Computed values

Task: estimate the DFT (r2SCAN) result for Be₂K₃N₅ [Aea2].
Answer: calculated band gap 1.44 eV

Task: estimate the DFT (r2SCAN) result for LiLu2Al [P4/mmm].
Answer: net moment 0.00 μB per atom